First-principles data

ZnTe:Li (F-43m, [Li] = 1.1×10²¹ cm⁻³, 6.25% of the Zn sublattice), periodic array of neutral dopants, at the undoped r2SCAN+rVV10 lattice, no spin-orbit coupling | HSE06 on r2SCAN geometries (remark: not checked against measurements) | ratio of free-hole concentration to dopant concentration: 1 | calculated EC − EV of the undoped host: 2.283 eV
Mo (Im-3m), free-standing 2.9 nm thick (110) film, 13 atomic layers, with 7.1 F atoms/nm² adsorbed in an ordered layer on the top face | DFT (r2SCAN) (remark: not checked against measurements) | energy of adsorption per fluorine atom from 1/2 F2, negative when bound, neglecting zero-point vibrations: -4.31 eV
gas-phase adduct of Sc(CH3O)Br2 with CH3OH preceding protonolysis to Sc(CH3O)2Br and HBr, singlet | PBE0-D3(BJ)//ωB97X-D3(BJ) (remark: not checked against measurements) | ΔH_298 with respect to the isolated reactants: -120.9 kJ mol⁻¹
the reaction Ir(MeCp)(cod)* → Ir(cyclo[CCH2CH2CHCHCH2CH2CH])(MeCp)* + H* on Ir(111) precovered with 3.7 NH per nm², 1.61 nm² cell, cod: 1,5-cyclooctadiene | r2SCAN+rVV10//rev-vdW-DF2 (remark: the same calculation in rev-vdW-DF2 missed its lab check on clean surfaces' barriers; the layer has a lower arrangement that the search missed; the search may have missed a lower arrangement of the layer; it binds differently on the clean surface; the clean surface's value is doubtful) | ΔETS relative to the clean surface (gas-phase reference for both): 1.14 eV
threefold-coordinated Si with a dangling bond and three Si neighbours near the interface of SiO2 with Si0.75Ge0.25(001) pseudomorphically strained to Si, 0.8 Å into the Si0.75Ge0.25 from interface 2, total charge 0, reaction: Si-F → bare Si + F in a nearby bond | RPBE (remark: one path at one site in one model; the bonds that change differ from those named; not checked against measurements) | activation barrier in the forward direction: 2.23 eV
a-In–Ga–Zn–O with cation ratio In:Ga:Zn = 1:3:6, Zn atom (with a share of the trapped electrons; neighbours O at 1.95, 1.98 and 2.13 Å; nearest metal Zn at 2.42 Å; 4.72 Å from the defect) at interstitial H (charge -1; as a hydroxyl; nearest metals Zn at 2.6 Å, Zn at 2.7 Å, Zn at 2.9 Å, Ga at 3.0 Å and In at 3.2 Å) | HSE06 ΔSCF on r2SCAN geometries (remark: not checked against measurements; a learned potential made the glass; it may ionize in a larger cell; metals trap two of the electrons, and in HSE06 such forms are almost never as stable as charge +1; without the cell's charged background, about 0.2 eV higher per unit of positive charge) | Zn 2p core-level shift (CLS) from the mean Zn binding energy in the pristine film: -0.71 eV
MgZnO2 (Pmc21), Si on O's site, an ordered alloy, on the 2a site with 2 Mg + 2 Zn neighbours at a mean 1.98 Å | r2SCAN with HSE06 band edges (remark: an unsure finite-size correction; a charge may not be stable; such peaks were too low in GaN) | photoluminescence peak energy for radiative recombination of a valence-band hole with the defect in charge state +3: 1.43 eV
polar o-Hf0.5Zr0.5O2 with 12.5% of the cations replaced by Ga and 3.12% of the O sites left vacant as compensation, clamped to the polar phase's (001) plane at -2% biaxial strain, in its own lowest orientation, one quasi-random Hf14Zr14Ga4O62 cell | HSE06 on r2SCAN+rVV10 geometries (remark: not checked against measurements) | total energy difference with respect to the Pca2_1 ferroelectric film: -26.7 meV per formula unit
monoclinic P21/c HfO2 co-doped with Ca (6.25%) and Nb (12.5%) on the cation sublattice, stress-free, one quasi-random Hf26Nb4Ca2O64 cell | hybrid DFT (HSE06) (remark: not checked against measurements) | shortest lattice parameter of the pseudocubic cell: 5.127 Å | intermediate pseudo-cubic cell parameter: 5.176 Å | longest edge of the pseudocubic cell: 5.296 Å
Ca-doped wurtzite ZnO with Ca on 25% of cation sites, (0001) film at 0% biaxial strain, one quasi-random Zn36Ca12O48 cell | r2SCAN+rVV10 | average QTAIM atomic charge of Ca: 1.53 e | average QTAIM atomic charge of O: -1.33 e
monoclinic-phase HfO2 (P21/c) with 3.12% of anion sites occupied by S, stress-free, Hf32O62S2 cell | DFT (LDA) (remark: not checked against measurements) | one third of the trace of the optical dielectric tensor: 5.26
Cu_Al substitutional defect at the coincidence-site interface of RuAl(110) and TiN(111) with N termination of TiN, one solute atom per 1.64 nm², matched at 13:21 surface cells, rotated by 11.3°, TiN strained by 1.7% and -1.2% | DFT (r2SCAN) (remark: this method missed its lab check; an idealized interface, with no sites tried inside the TiN; the host has moments that may be an artifact; may not be fully relaxed) | ΔW_sep per solute atom (Rice-Wang), solute on the RuAl fracture surface, negative for embrittlement: 0.00 eV | ΔW_sep/A, solute on the RuAl fracture surface: 0.00 J/m^2
Mn-for-Al substitution at the coincidence-site-lattice interface of θ-CuAl2(001) (Al-terminated) and TiN(001), one solute atom per 0.72 nm², matched at 1:4 surface cells, rotated by 0°, TiN strained by 0.3% and 0.3% | DFT (PBEsol) (remark: the same calculation in r2SCAN missed its lab check; an idealized interface, with no sites tried inside the TiN) | ΔW_sep per solute atom (Rice-Wang), solute on the CuAl2 fracture surface, negative for embrittlement: 0.26 eV
Mo2C (Pbcn), S migration by the interstitial mechanism, at rest S takes a site of C and pushes that atom out, in the fastest direction, along [001], under 1 bar each of H2S and H2, as if the solution stayed dilute and no compound formed | r2SCAN + harmonic transition-state theory (remark: not checked against measurements; the lowest interstitial has a host atom off its site, which may take a high barrier to reach; in the undisturbed crystal it would dissolve less, bind to vacancies more strongly and perhaps move faster; one saddle of the network is mostly a move of host atoms, with an assumed prefactor; reaching this path from the most stable site may cost more) | log₁₀[Φ/(atoms m⁻¹ s⁻¹)] at 100 °C: -39.2 | log₁₀[Φ/(atoms m⁻¹ s⁻¹)] at 400 °C: -13.1 | log₁₀[Φ/(atoms m⁻¹ s⁻¹)] at 800 °C: -0.9
zinc blende ZnS (F-43m), Ta substituting for Zn | hybrid DFT (HSE06) | highest stable charge state: 3 e | lower end of the stable charge-state range: 0.00 e
bare (001) surface of the monoclinic polymorph of ZrO2, ordered monolayer of the alcohol C4H10O (R-OH → RO* + H*, R = butyl, H* on a surface anion) | rev-vdW-DF2 (remark: not checked against measurements; the surface may rebuild to a lower form; a small difference, which magnifies errors) | reaction energy per additional molecule as coverage goes from 2.48 to 3.73 nm⁻² (negative if favourable): -2.1 eV